Computed values

- HCOOH/a-SiO2 (4.1 F nm⁻²), 0.69 intact molecules per nm²: r2SCAN+rVV10 (remark: not checked against measurements; one small patch, and a learned potential made the glass; the surface is metastable, as it has a lower form) Ead (negative values indicate attraction to the surface) -0.51 eV
- EtI adsorbed on Si(100)-(2×1), with one OH and one H on each dimer, and every OH on the same side of the row, 0.85 intact molecules per nm²: rev-vdW-DF2//r2SCAN+rVV10 (remark: not checked against measurements) Ead (negative values indicate attraction to the surface) -0.43 eV